monoclinic Ba₂GeS₃ [C2/c] by SevenNet-l3i5 (machine-learned potential) -> wavenumber of the lowest-lying optical phonon at the Brillouin zone centre (negative if imaginary) -100.8 cm^-1
SrNiGa6 [P4/mmm] by DFT-r2SCAN -> wavenumber of the lowest-lying optical phonon at the Brillouin zone centre (negative if imaginary) 66.33 cm^-1
rhombohedral Al₃CuNi₃ [R3m] by SevenNet-0 (machine-learned potential) -> wavenumber of the lowest-lying optical phonon at the Brillouin zone centre (negative if imaginary) 61.53 cm^-1
NaAc2FeS6 [Fm-3m] by DFT-PBEsol -> wavenumber of the lowest-lying optical phonon at the Brillouin zone centre (negative if imaginary) -110.8 cm^-1
tetragonal Al₄GaN₂As₃ [I4̄m2] by DFT-PBEsol -> wavenumber of the lowest-lying optical phonon at the Brillouin zone centre (negative if imaginary) 64.65 cm^-1
cubic SnIn₂ [Fm3̄m], on the lattice of In2Ge by PET-OMat-S (machine-learned potential) -> wavenumber of the lowest-lying optical phonon at the Brillouin zone centre (negative if imaginary) 103.4 cm^-1
C2H2N2S [Pnma], at 8 GPa by HSE06+D3(BJ) -> wavenumber of the lowest-lying optical phonon at the Brillouin zone centre (negative if imaginary) 34.76 cm^-1
hcp Mg [P63/mmc], +3% biaxial strain in the (0001) plane, other dimensions held by DFT (LDA) -> wavenumber of the lowest-lying optical phonon at the Brillouin zone centre (negative if imaginary) 126.3 cm^-1
Nb4Al2CN [P-31m] by PET-OMat-S (machine-learned potential) -> wavenumber of the lowest-lying optical phonon at the Brillouin zone centre (negative if imaginary) 79.13 cm^-1
wurtzite HgTe [P63mc] by DFT (LDA) -> wavenumber of the lowest-lying optical phonon at the Brillouin zone centre (negative if imaginary) 16.92 cm^-1
trigonal Cd₃Mg₃Se₂Te₄ [P3m1] by DFT-PBEsol -> wavenumber of the lowest-lying optical phonon at the Brillouin zone centre (negative if imaginary) 23.25 cm^-1
Rh2GeAs [Pmc21] by DFT-PBEsol -> wavenumber of the lowest-lying optical phonon at the Brillouin zone centre (negative if imaginary) 100.3 cm^-1
tetragonal Au₂BaO₂ [I4₁/amd] by WC -> wavenumber of the lowest-lying optical phonon at the Brillouin zone centre (negative if imaginary) 40.23 cm^-1
orthorhombic Co₂SbPO₆ [Cmcm] by PET-OMat-S (machine-learned potential) (remark: not the ground state) -> wavenumber of the lowest-lying optical phonon at the Brillouin zone centre (negative if imaginary) -33.31 cm^-1
cubic AgV₇ [Im3̄m] by PET-OMAD-S (machine-learned potential) -> wavenumber of the lowest-lying optical phonon at the Brillouin zone centre (negative if imaginary) 110.2 cm^-1
triclinic C₂H₆N₁₀O₂ [P1̄], at 6 GPa by r²SCAN+D3(BJ) -> wavenumber of the lowest-lying optical phonon at the Brillouin zone centre (negative if imaginary) 68.69 cm^-1
tetragonal Ru₂Ni₂Ti₂ZrHf [P4̄m2] by SevenNet-l3i5 (machine-learned potential) -> wavenumber of the lowest-lying optical phonon at the Brillouin zone centre (negative if imaginary) -69.46 cm^-1
InCuAl2O4 [P-6m2] by DFT-r2SCAN -> wavenumber of the lowest-lying optical phonon at the Brillouin zone centre (negative if imaginary) 60.28 cm^-1
CaRu2BGe2 [P4/mmm] by PET-OMAD-S (machine-learned potential) -> wavenumber of the lowest-lying optical phonon at the Brillouin zone centre (negative if imaginary) 113.1 cm^-1
V2Mo2O7 [C2/m] by PET-OMat-S (machine-learned potential) (remark: doubtful: it relaxed to a cell whose proportions differ from the given one's by over 8%) -> wavenumber of the lowest-lying optical phonon at the Brillouin zone centre (negative if imaginary) -54.01 cm^-1
orthorhombic Tl₂Fe₃B₂ [Cmmm] by MACE-MPA-0 (machine-learned potential) -> wavenumber of the lowest-lying optical phonon at the Brillouin zone centre (negative if imaginary) -31.09 cm^-1
orthorhombic C₆H₁₃ClN₂ [Cmc2₁] by MACE-MPA-0+D3(BJ) (machine-learned potential) -> wavenumber of the lowest-lying optical phonon at the Brillouin zone centre (negative if imaginary) -133.6 cm^-1
PdAl3Bi3 [I4mm] by PET-MAD-S 1.6 (machine-learned potential) -> wavenumber of the lowest-lying optical phonon at the Brillouin zone centre (negative if imaginary) -28.51 cm^-1
monoclinic Sc₄La₂P₂S [Cm] by MACE-MPA-0 (machine-learned potential) -> wavenumber of the lowest-lying optical phonon at the Brillouin zone centre (negative if imaginary) 65.69 cm^-1